Calculated properties

r2SCAN+rVV10 shifted to the HSE06 gap run on Ba-Sc-Bi compound Ba3ScBi3 (P21/c) finished: b-axis refractive index at 589 nm = 3.52, refractive index at 589 nm in a direction 48° from the a axis = 3.63, index of refraction at 589 nm for light polarized 39° from the c-axis = 4.00
r2SCAN+rVV10 shifted to the HSE06 gap run on cesium manganese titanium sulfide (Cs2MnTiS4) (Fddd) finished: a-axis refractive index at 589 nm = 2.30, b-axis refractive index at 589 nm = 2.08, refractive index for 589 nm light polarised parallel to the c-axis = 2.05
r2SCAN+rVV10 shifted to the HSE06 gap run on C6H8MnN10O2 (Aea2) finished: a-axis refractive index at 589 nm = 1.75, b-axis refractive index at 589 nm = 1.81, refractive index for 589 nm light polarised parallel to the c-axis = 1.66
r2SCAN+rVV10 shifted to the HSE06 gap run on CsRb(SH)2 (Pm) finished: refractive index at 589 nm in a direction 27° from the a axis = 1.72, index of refraction at 589 nm for light polarized 14° from the c-axis = 1.74, b-axis refractive index at 589 nm = 1.74